DFT results

(11-20)-oriented hexagonal Sb1 Sc2 Te1 surface (P6_3/mmc, No. 194), film thickness 4.1 Å by PET-OMat-S (machine-learned potential) → E_surf 0.5 J m⁻²